| Crystal | Space group | Functional | Formation energy from the elements [eV per atom] |
|---|---|---|---|
| LaPd2Au intermetallic | P4/mmm, #123 | LDA | -0.71 |